DFT results

[HSE06] Si vacancy with added 3 H near the interface of pseudomorphic Si0.75Ge0.25 on Si(001), z = 3.4 Å into Si0.75Ge0.25, with z = 0 at interface 1 (remark: one site in one model; shallow levels aren't counted): stable charge state at the VBM of Si0.75Ge0.25 = 1 e, charge state with the lowest formation energy for E_F at the CBM of Si0.75Ge0.25 = -1 e